Simulation summary

* MoFe8 [I4/mmm, tetragonal], in the unit cell of MoCr8: DFT-r2SCAN (remark: doubtful) mean NN distance 2.453 Å, mean distance between the iron site and the 14 closest atoms 2.650 Å
* K5H4Cl [Immm, orthorhombic], in the unit cell of Rb5H4Cl: DFT-r2SCAN mean NN distance 3.016 Å, mean distance between the potassium site and the 6 closest atoms 3.092 Å
* B2NP [R3m, rhombohedral], (10-10) in-plane biaxial strain of +4.5%, no out-of-plane cell relaxation: DFT-HSE06 mean NN distance 1.706 Å, shortest B nearest-neighbour distance 1.626 Å, longest B–neighbour distance in the first coordination sphere 2.059 Å
* CdBe3S3Se [Pmm2, orthorhombic], uniaxial strain ∥ [100]: +3%, transverse dimensions constant: DFT-HSE06 mean NN distance 2.210 Å, shortest Cd nearest-neighbour distance 2.518 Å, longest Cd–neighbour distance in the first coordination sphere 2.522 Å
* La2ZnAl3 [R-3m], on the lattice of Sc2ZnAl3: DFT-r2SCAN mean NN distance 2.787 Å, mean distance between the lanthanum site and the 16 closest atoms 3.143 Å
* Sr2AgMg [Amm2, orthorhombic], in the unit cell of Sr2AgZn: DFT-r2SCAN mean NN distance 3.075 Å, mean distance between the magnesium site and the 2 closest atoms 2.757 Å
* ordered CuGa0.5Al0.5Se2 [I-4, tetragonal], in the unit cell of Cu2GaAlS4: DFT-r2SCAN mean NN distance 2.282 Å, mean distance between the selenium site and the 4 closest atoms 2.290 Å
* RaSrBiAsO6 [R3, rhombohedral], in the unit cell of BaSrBiAsO6: DFT-HSE06 mean NN distance 2.066 Å, mean distance between the radium site and the 9 closest atoms 2.872 Å